{"formula": "an antiparallel bilayer of BN in Ab Cb stacking", "case": "sites lettered from the bottom, anions in capitals", "xc": "optB86b-vdW", "remark": "not checked against measurements; sensitive to the choice of valence shells", "energy relative to Ab Ba stacking [meV per unit cell]": 3.80, "van der Waals gap (distance between facing atomic planes) [Å]": 3.301}